Simulation summary

| compound | symmetry | system | method | remark | result |
|---|---|---|---|---|---|
| trigonal MoSnHfSe6 | P3m1, No. 156 | - | rev-vdW-DF2 | - | average DOS within approximately ±0.2 eV of the Fermi level 0.248 states/eV per atom |
| trigonal MgZn3S2Se2 | P3m1, No. 156 | at 4 GPa | PET-OMat-S (machine-learned potential) | - | volume 21 Å^3/atom |
| trigonal SnGe6Pb | P3m1, No. 156 | +2.25% biaxial strain in the (0001) plane | AM05 | doubtful | strain energy Es 8.652 meV atom⁻¹ |
| SmLa | Pm-3m | - | GGA-PBE | - | magnetic moment per atom 3.4 μB per atom |
| AuInO3 | C2/c | -2% biaxial strain in the (010) plane | GGA-PBE | doubtful | ⟨dNN⟩ 2.047 angstrom |
| monoclinic Pt3TeSSe4 | Cm, No. 8 | - | r²SCAN | - | calculated band gap Eg 0.0 eV |
| rhombohedral Zn2HfSnO6 | R3, No. 146 | +1.6% biaxial strain in the (11-20) plane | MACE-MPA-0 (machine-learned potential) | - | volume 12 Å^3/atom |
| rhombohedral MgZnSi2O6 | R3, No. 146 | - | GGA-PBE | doubtful: it includes the strain energy of another functional's geometry | formation energy per atom -2.4 eV atom⁻¹ |
| trigonal In2GaAlN4 | P3m1, No. 156 | +0.5% biaxial strain in the (11-20) plane | GGA-PBE | - | effective mass of electrons 0.08 mₑ |
| monoclinic NbWAs2P2 | Cm, No. 8 | +1.5% uniaxial strain along [001] | r²SCAN | - | volume 17 Å^3/atom |
| orthorhombic HfTaNbZrO8 | Cmm2, No. 35 | +1% uniaxial strain along [100] | r²SCAN | - | strain energy Es 1.349 meV atom⁻¹; longitudinal stress in uniaxial tension (+) or compression (−) 3.810 GPa |
| orthorhombic Y2Mn2AlSb | Amm2, No. 38 | - | GGA-PBEsol | - | magnetic moment per atom 0.9 μB per atom |